Computed values

With r2SCAN+rVV10, we obtain for adsorbed C$_2$H$_6$ on unpassivated Si(100) with a p(2×2) buckled-dimer reconstruction (coverage 0.85 per nm², intact) a shortest adsorbate-surface H(ads)···Si(surf) contact (non-bonded) of 2.68 Å, a largest Δr(C–H) upon adsorption of 0.007 Å and a largest adsorption-induced change in C-C bond length of -0.001 Å.

With r2SCAN+rVV10, we obtain for W(NtBu)2(NMe2)2 adsorbed on Si0.5Ge0.5(100)-(2×1), with one H on each dimer atom (coverage 0.41 per nm², intact) (remark: one random arrangement of the alloy) a shortest adsorbate-surface H(ads)···Si(surf) contact (non-bonded) of 3.06 Å.